Calculated properties

crystal  symmetry  system  theory  remark  result
zinc-blende BP  -  W interstitial defect (W(i))  r²SCAN with HSE06 band edges  a lower state may be missing  ZPL position for electron capture by a center of charge +1 1.16 eV
AlSb  F-43m  interstitial Co  DD-RSH-CAM  a lower state may be missing; this method missed its lab check on levels  zero-phonon line energy E_ZPL for capture of a hole by the defect with charge 0 1.36 eV; lattice relaxation energy for hole capture by the 0 charge state 0.10 eV; emission maximum assuming radiative hole capture by a center of charge 0 1.26 eV; luminescence band width at room temperature for capture of a hole by the defect with charge 0 0.17 eV
zinc-blende SiC  -  K interstitial defect (K(i))  HSE06  a lower state may be missing; this method missed its lab check on levels  zero-phonon line energy E_ZPL for capture of a hole by the defect with charge 0 2.04 eV; lattice relaxation energy for hole capture by the 0 charge state 0.21 eV; avg. phonon energy (h⁺ capture at q = 0) 87 meV; Huang–Rhys factor (lower bound) for hole capture in the 0 charge state 2.4; classical activation barrier to radiationless hole capture at a centre of charge 0 4.01 eV; emission maximum assuming radiative hole capture by a center of charge 0 1.83 eV
wurtzite AlN  -  Ca substitutional on Al (CaAl)  HSE06  a lower state may be missing; not checked against measurements  ZPL position for electron capture by a center of charge 0 4.59 eV; reorganization energy for electron capture by the q = 0 defect 0.75 eV; mean phonon energy Eph for capture of an electron by the 0 charge state 75 meV; lower limit on the Huang–Rhys factor for electron capture by a center of charge 0 9.9; classical barrier for nonradiative electron capture in the 0 charge state 4.93 eV; luminescence band maximum for radiative capture of an electron by the defect with charge 0 3.84 eV
In4AsP3  P-43m  N interstitial defect (N(i)), chemically ordered alloy  r²SCAN+rVV10 with HSE06 band edges  a lower state may be missing  ZPL position for electron capture by a center of charge +1 0.78 eV; reorganization energy for electron capture by the q = +1 defect 0.26 eV; mean phonon energy Eph for capture of an electron by the +1 charge state 36 meV; lower limit on the Huang–Rhys factor for electron capture by a center of charge +1 7.1; classical barrier for nonradiative electron capture in the +1 charge state 0.27 eV; emission linewidth at room temperature for electron capture by the +1 charge state 0.29 eV
α-Ga2O3  -  Mo interstitial defect (Mo(i))  DD-RSH-CAM  a lower state may be missing; the guest may have taken a host atom's site; this method missed its lab check on levels  zero-phonon line energy E_ZPL for capture of a hole by the defect with charge +3 3.31 eV; lattice relaxation energy for hole capture by the +3 charge state 1.16 eV; avg. phonon energy (h⁺ capture at q = +3) 75 meV; Huang–Rhys factor (lower bound) for hole capture in the +3 charge state 15.4; classical activation barrier to radiationless hole capture at a centre of charge +3 1.01 eV; emission maximum assuming radiative hole capture by a center of charge +3 2.16 eV
zircon-type HfSiO4  -  Nb substitutional on Hf (NbHf)  HSE06  this method missed its lab check on levels  zero-phonon line energy E_ZPL for capture of a hole by the defect with charge 0 3.81 eV; lattice relaxation energy for hole capture by the 0 charge state 0.89 eV; avg. phonon energy (h⁺ capture at q = 0) 96 meV; Huang–Rhys factor (lower bound) for hole capture in the 0 charge state 9.3; classical activation barrier to radiationless hole capture at a centre of charge 0 2.40 eV; emission maximum assuming radiative hole capture by a center of charge 0 2.92 eV
diamond (C)  -  substitutional Ag (AgC)  r²SCAN with HSE06 band edges  -  zero-phonon line energy E_ZPL for capture of a hole by the defect with charge -1 3.51 eV; lattice relaxation energy for hole capture by the -1 charge state 0.14 eV; avg. phonon energy (h⁺ capture at q = -1) 103 meV; classical activation barrier to radiationless hole capture at a centre of charge -1 19.84 eV; luminescence band width at room temperature for capture of a hole by the defect with charge -1 0.29 eV
ferroelectric orthorhombic HfO2  -  Pb substitutional on Hf (PbHf)  r²SCAN with HSE06 band edges  -  zero-phonon line energy E_ZPL for capture of a hole by the defect with charge -1 3.09 eV; lattice relaxation energy for hole capture by the -1 charge state 1.00 eV; avg. phonon energy (h⁺ capture at q = -1) 62 meV; Huang–Rhys factor (lower bound) for hole capture in the -1 charge state 16.1; classical activation barrier to radiationless hole capture at a centre of charge -1 1.09 eV; luminescence band width at room temperature for capture of a hole by the defect with charge -1 0.64 eV
2H-WSe2  P63/mmc  Bi substitutional on Se (BiSe)  r²SCAN+rVV10 with HSE06 band edges  this method missed its lab check on levels  ZPL position for electron capture by a center of charge 0 1.18 eV; reorganization energy for electron capture by the q = 0 defect 0.09 eV; mean phonon energy Eph for capture of an electron by the 0 charge state 18 meV; lower limit on the Huang–Rhys factor for electron capture by a center of charge 0 4.7; classical barrier for nonradiative electron capture in the 0 charge state 3.44 eV; emission linewidth at room temperature for electron capture by the 0 charge state 0.16 eV
zinc-blende GaP  -  Ti interstitial defect (Ti(i))  r²SCAN with HSE06 band edges  a lower state may be missing  ZPL position for electron capture by a center of charge +2 1.66 eV; reorganization energy for electron capture by the q = +2 defect 0.13 eV; mean phonon energy Eph for capture of an electron by the +2 charge state 33 meV; lower limit on the Huang–Rhys factor for electron capture by a center of charge +2 3.9; classical barrier for nonradiative electron capture in the +2 charge state 4.56 eV; emission linewidth at room temperature for electron capture by the +2 charge state 0.20 eV
tetragonal TiBaO3  -  Y substitutional on Ti (YTi)  HSE06  the perfect host is probably unstable at 0 K; not checked against measurements  ZPL position for electron capture by a center of charge 0 3.07 eV; reorganization energy for electron capture by the q = 0 defect 0.94 eV; mean phonon energy Eph for capture of an electron by the 0 charge state 58 meV; lower limit on the Huang–Rhys factor for electron capture by a center of charge 0 16.3; classical barrier for nonradiative electron capture in the 0 charge state 1.21 eV; luminescence band maximum for radiative capture of an electron by the defect with charge 0 2.13 eV
Si2ON2  Cmc21  B substitutional on O (BO)  r²SCAN with HSE06 band edges  -  zero-phonon line energy E_ZPL for capture of a hole by the defect with charge -1 3.69 eV; lattice relaxation energy for hole capture by the -1 charge state 0.98 eV; avg. phonon energy (h⁺ capture at q = -1) 75 meV; Huang–Rhys factor (lower bound) for hole capture in the -1 charge state 13.0; classical activation barrier to radiationless hole capture at a centre of charge -1 1.87 eV; luminescence band width at room temperature for capture of a hole by the defect with charge -1 0.68 eV
BN  F-43m  F on N's site  DD-RSH-CAM  -  zero-phonon line energy E_ZPL for capture of a hole by the defect with charge +1 4.36 eV; lattice relaxation energy for hole capture by the +1 charge state 0.42 eV; avg. phonon energy (h⁺ capture at q = +1) 116 meV; Huang–Rhys factor (lower bound) for hole capture in the +1 charge state 3.6; classical activation barrier to radiationless hole capture at a centre of charge +1 9.21 eV; emission maximum assuming radiative hole capture by a center of charge +1 3.94 eV
α-TeO2  P41212  interstitial Cu  r²SCAN with HSE06 band edges  a lower state may be missing  ZPL position for electron capture by a center of charge +2 2.64 eV; reorganization energy for electron capture by the q = +2 defect 0.89 eV; mean phonon energy Eph for capture of an electron by the +2 charge state 50 meV; classical barrier for nonradiative electron capture in the +2 charge state 0.86 eV; emission linewidth at room temperature for electron capture by the +2 charge state 0.58 eV
zinc-blende GaSb  -  Ni interstitial defect (Ni(i))  HSE06  an unsure finite-size correction; a lower state may be missing; this method missed its lab check on levels  ZPL position for electron capture by a center of charge +1 0.59 eV; reorganization energy for electron capture by the q = +1 defect 0.14 eV; mean phonon energy Eph for capture of an electron by the +1 charge state 21 meV; lower limit on the Huang–Rhys factor for electron capture by a center of charge +1 6.5; classical barrier for nonradiative electron capture in the +1 charge state 0.37 eV; luminescence band maximum for radiative capture of an electron by the defect with charge +1 0.45 eV
zinc-blende GaAs  -  Ta interstitial defect (Ta(i))  HSE06  a lower state may be missing; this method missed its lab check on levels  zero-phonon line energy E_ZPL for capture of a hole by the defect with charge +1 0.90 eV; lattice relaxation energy for hole capture by the +1 charge state 0.22 eV; avg. phonon energy (h⁺ capture at q = +1) 24 meV; Huang–Rhys factor (lower bound) for hole capture in the +1 charge state 9.4; classical activation barrier to radiationless hole capture at a centre of charge +1 0.52 eV; emission maximum assuming radiative hole capture by a center of charge +1 0.68 eV
cubic ZnSe  -  Fe interstitial defect (Fe(i))  r²SCAN with HSE06 band edges  a lower state may be missing  ZPL position for electron capture by a center of charge +2 1.47 eV; reorganization energy for electron capture by the q = +2 defect 0.45 eV; emission linewidth at room temperature for electron capture by the +2 charge state 0.37 eV
zinc-blende GeSi  -  Li substitutional on Si (LiSi)  DD-RSH-CAM  -  ZPL position for electron capture by a center of charge 0 0.63 eV; reorganization energy for electron capture by the q = 0 defect 0.11 eV; mean phonon energy Eph for capture of an electron by the 0 charge state 35 meV; lower limit on the Huang–Rhys factor for electron capture by a center of charge 0 3.1; classical barrier for nonradiative electron capture in the 0 charge state 0.61 eV; luminescence band maximum for radiative capture of an electron by the defect with charge 0 0.52 eV
cubic TiSrO3  Pm-3m  Cr substitutional on Sr (CrSr)  r²SCAN with HSE06 band edges  this method missed its lab check on levels  ZPL position for electron capture by a center of charge +3 1.93 eV; reorganization energy for electron capture by the q = +3 defect 1.86 eV
3R-MoS2  -  Sn substitutional on Mo (SnMo)  DD-RSH-CAM  -  zero-phonon line energy E_ZPL for capture of a hole by the defect with charge -2 0.80 eV; lattice relaxation energy for hole capture by the -2 charge state 0.05 eV; emission maximum assuming radiative hole capture by a center of charge -2 0.75 eV; luminescence band width at room temperature for capture of a hole by the defect with charge -2 0.12 eV
2H-MoSe2  -  Sb substitutional on Mo (SbMo)  DD-RSH-CAM  this method missed its lab check on levels  ZPL position for electron capture by a center of charge 0 0.89 eV; reorganization energy for electron capture by the q = 0 defect 0.05 eV; luminescence band maximum for radiative capture of an electron by the defect with charge 0 0.84 eV; emission linewidth at room temperature for electron capture by the 0 charge state 0.13 eV
Al7BN8  Cm  Ta substitutional on Al (TaAl), ordered-alloy cell, site 4b, N coordination number 4, mean interatomic distance to these N atoms 1.90 Å  r²SCAN with HSE06 band edges  -  zero-phonon line energy E_ZPL for capture of a hole by the defect with charge +1 3.27 eV; lattice relaxation energy for hole capture by the +1 charge state 1.30 eV; avg. phonon energy (h⁺ capture at q = +1) 71 meV; Huang–Rhys factor (lower bound) for hole capture in the +1 charge state 18.3; classical activation barrier to radiationless hole capture at a centre of charge +1 0.75 eV; luminescence band width at room temperature for capture of a hole by the defect with charge +1 0.76 eV
rutile MgF2  -  Si interstitial defect (Si(i))  DD-RSH-CAM  a lower state may be missing; a charge may not be stable; this method missed its lab check on levels  zero-phonon line energy E_ZPL for capture of a hole by the defect with charge +1 10.15 eV; lattice relaxation energy for hole capture by the +1 charge state 3.51 eV; avg. phonon energy (h⁺ capture at q = +1) 44 meV; Huang–Rhys factor (lower bound) for hole capture in the +1 charge state 79.2; classical activation barrier to radiationless hole capture at a centre of charge +1 3.14 eV; emission maximum assuming radiative hole capture by a center of charge +1 6.64 eV